Simulation summary

We ran PBE0-D3(BJ)/SMD//B3LYP-D4 with 12 explicit outer waters on the aqueous half-reaction [Ir(OH)4(H2O)2] + e⁻ ⇌ [Ir(OH)4(H2O)2]⁻ (remark: the method's mean absolute error on like measurements is 0.19 V) and found that its standard electrode potential vs SHE is 0.32 V.
When an In atom (bonded to 6 O; 3.29 Å from the defect) at interstitial H (charge -1; as a hydroxyl; nearest metals In at 2.6 Å, In at 2.7 Å, In at 3.0 Å, In at 3.2 Å and In at 3.2 Å) in amorphous In2O3 is calculated with LAK on r²SCAN geometries (remark: such values missed their lab check, which had only other elements; a learned potential made the glass; it may ionize in a larger cell; metals trap two of the electrons, and in HSE06 such forms are almost never as stable as charge +1; includes a lasting rearrangement of the glass), the ¹¹⁵In NQCC (C_Q) is 259 MHz.
When a hydrogen interstitial defect adjacent to a tin dopant on a gallium site (H_i–Sn_Ga) in ZnGaInO4 in P2/m, No. 10 (no cation disorder, net spin moment 1 μB in charge state +1 and 0 μB in charge state 0, charge state +1 being a metastable configuration) is calculated with DD-r²SCAN (remark: one charge is never the lowest (negative U); the pair isn't bound at some charges; such values missed their lab check), the photon energy of vertical emission on electron capture at charge +1, if radiative is 0.42 eV, the vertical defect-to-conduction-band transition energy, initial charge 0 is 3.51 eV, the vertical PL energy, valence band hole captured by the defect at q = 0 is 0.57 eV and the vertical optical ionization energy, hole to the valence band, initial charge state +1 is 3.66 eV.
When a shorted capacitor of polar (Pca21) ZrO2 (001) between Hf-ended HfN(111) electrodes (8 cation planes thick, rock-salt HfN strained to fit the film, abrupt single-domain model, polarization counted from cubic fluorite) is calculated with LDA on r²SCAN+rVV10 geometries (remark: not checked against measurements; a band edge is near the Fermi level in r2SCAN+rVV10, so carriers may spill into the film), the internal electric field along the film normal (positive along the polarization) is -3.2 MV/cm.
When an unsupported (100) nanosheet comprising 6 cationic layers of m-HfO2 (P21/c) (adsorbate density 1 HF/27 Å² on each face) is calculated with one-shot HSE06 on r²SCAN+rVV10 orbitals and geometries (remark: not checked against measurements; sensitive to the arrangement of H), the IP − IP_bare (each from the bulk valence band edge and averaged over both faces) is 0.37 eV.
When an arsenic dopant on an oxygen site (As_O) in tetragonal perovskite TiPbO3 (at the 1b Wyckoff position with 1 Ti nearest neighbours, average distance 1.76 Å) is calculated with r²SCAN with HSE06 band edges (remark: an unsure finite-size correction; the host's gap is unsure; this method missed its lab check), the E(5+/3+) - E_VBM is 1.18 eV and the E_CBM - E(5+/3+) is 1.88 eV.
We ran transition-state theory on ωB97M(2)//PBE0-D3(BJ) on the gas-phase reaction Ti(NEt2)4 → TiH(NEt2)3 + EtN=CHMe (remark: not checked against measurements) and found that its log10(k∞/s⁻¹) at 200 °C is -8.2, its log10(k∞/s⁻¹) at 300 °C is -4.6 and its log10(k∞/s⁻¹) at 400 °C is -1.9.
We ran HSE06 ΔSCF on r²SCAN+rVV10 geometries on a surface Si atom (bonded to O and 2 C, and to O of the adsorbate; 1.3 Å below the adsorbate-free surface's top heavy atom) beside reacted MeCHO (turned into C3H7O (with CH3 from the slab, on Si)) on α-cristobalite SiO2(101) with 2.4 OSiMe3 and 2.4 OH per nm² (coverage 0.61 per nm²) (remark: its lab check passed, but had no case like this; one of several forms of this termination; other products may be lower) and found that its Si 2p3/2 core-level binding energy (CLBE, from the surface's pre-adsorption vacuum level, aligned to one measured peak) is 106.56 eV and its Si 2p3/2 BE shift from the substrate signal is -1.31 eV.
When Ru(EtCp)(dmpd) adsorbed on Ru(0001) precovered with 5.0 H per nm² (1.59 nm² cell, dmpd: 2,4-dimethylpentadienyl) is calculated with r²SCAN+rVV10//rev-vdW-DF2 (remark: the same calculation in rev-vdW-DF2 missed its lab check on clean surfaces; the search may have missed a lower arrangement of the layer), the adsorption energy (negative values indicate binding) is -1.79 eV and the weakening of adsorption relative to the clean surface (positive if weaker) is 0.14 eV.
We ran scalar-relativistic ωB97M-V on a two-atom system of uncharged B and Xe in free space (lowest state identified, atoms colliding head-on, vs. initial relative kinetic energy) (remark: not checked against measurements) and found that its closest-approach distance at 1 eV is 2.181 Å, its closest-approach distance at 3 eV is 1.839 Å, its closest-approach distance at 10 eV is 1.498 Å, its closest-approach distance at 30 eV is 1.214 Å, its closest-approach distance at 100 eV is 0.897 Å and its closest-approach distance at 300 eV is 0.639 Å.
We ran r²SCAN molecular dynamics on the recoil ejection of H from the surface of p(2×2)-reconstructed Si(100) slab (initially adsorbate-free, tilted dimers) with HF added at an areal density of 0.8 nm⁻² (H coordinated to 1 Si of the surface, topmost atom 0.07 Å higher, H kicked straight out along the normal, lateral cell area 1.18 nm², 0 K) (remark: this method missed its lab check on differences between elements' cohesive energies; from the kinematics of one elastic head-on hit from behind, so not a sputtering threshold) and found that its minimum He ion energy needed to transfer the threshold recoil energy is 5.55 eV, its minimum Ne ion energy needed to transfer the threshold recoil energy is 19.7 eV, its minimum Ar ion energy needed to transfer the threshold recoil energy is 37.2 eV, its minimum Kr ion energy needed to transfer the threshold recoil energy is 76.0 eV, its minimum Xe ion energy needed to transfer the threshold recoil energy is 118 eV and its min. e-beam energy for threshold recoil is 1.64 keV.
We ran r²SCAN + Boltzmann transport with a constant mean free path on Cu2LiP2 in I4/mmm, No. 139 (r2SCAN lattice parameters and atomic positions) (remark: this method missed its lab check) and found that its ordinary Hall effect (OHE) coefficient in a weak a-axis magnetic field at 295 K (negative for electrons) is 2.65 ×10⁻¹⁰ m³/C, its 295 K low-field ordinary Hall coefficient (B along c, electrons negative, holes positive) is 1.55 ×10⁻¹⁰ m³/C and its ordinary R_H at 295 K (low-field limit, directional average, negative if electron-like) is 2.28 ×10⁻¹⁰ m³/C.
When a near-interface dangling-bond defect on a Si atom bonded to three C atoms, in SiO2 on the polar (0001)/(000-1) surfaces of 4H-SiC (0.8 Å into the 4H-SiC from interface 1, the Si face, (0001), of 4H-SiC against SiO2, total charge 0, reaction: Si-H + HCl → Si-Cl + H2) is calculated with r2SCAN (remark: one path at one site in one model; not checked against measurements), the ΔE_IS relative to a lone neutral passivated DB and HCl gas is 0.44 eV, the transition state (TS) energy with the non-interacting neutral passivated defect and HCl gas molecule as the reference is 1.86 eV, the final-state energy relative to the isolated neutral passivated site and gas-phase HCl is 0.64 eV and the reaction energy referenced to isolated reactants, with the products fully separated is 0.57 eV.
When a periodic stack of TiO2 and SiO2 (100) layers sharing one rutile lattice (1 and 1 cation planes in turn, stress-free, space group Cmmm, the ideal rutile cell's axes) is calculated with PBEsol on r²SCAN+rVV10 geometries (remark: not checked against measurements), the mean Born dynamical charge of oxygen in the a direction is -2.40 e, the bb component of the Born effective charge tensor averaged over O sites is -2.40 e and the mean Born effective charge Z*_cc of O is -2.94 e.
We ran HSE06 on Pca2₁ ZrO2 with 3.12% Ce on the cation sites (stress-free, one Zr31CeO64 SQS, monodomain, 1 = long axis, 3 = polarization direction with fluorite as the nonpolar reference) (remark: not checked against measurements) and found that its piezoelectric stress coefficient e33 is -1.45 C/m², its piezoelectric stress coefficient e31 is -2.01 C/m², its piezoelectric stress coefficient e32 is -1.82 C/m², its piezoelectric stress coefficient e15 is -0.31 C/m² and its piezoelectric stress coefficient e24 is 0.65 C/m².
We ran transition-state theory on HSE06//r²SCAN+rVV10 with r²SCAN+rVV10's prefactor on a single F atom adsorbed on clean AlN(10-10) (remark: the same calculation in r2SCAN+rVV10 missed its lab check on barriers) and found that its per-path rate constant for hopping in the direction with the second-lowest barrier at 25 °C is 2.6e-41 s⁻¹, its per-path rate constant for hopping in the direction with the second-lowest barrier at 100 °C is 1.9e-30 s⁻¹, its per-path rate constant for hopping in the direction with the second-lowest barrier at 250 °C is 4.5e-18 s⁻¹ and its per-path rate constant for hopping in the direction with the second-lowest barrier at 400 °C is 3.3e-11 s⁻¹.